| Compound | Case | Method | Length of the new Cl-Hf bond in the product [Å] |
|---|---|---|---|
| HfF4(100) with an extra HfF4 formula unit | ligand transfer F* + AlCl(CH3)2 → Cl* + AlF(CH3)2, which hands Cl to the added Hf atom (originally bonded to 6 F), simulation cell with a 1.52 nm² cross-section parallel to the surface | r2SCAN+rVV10 | 2.31 |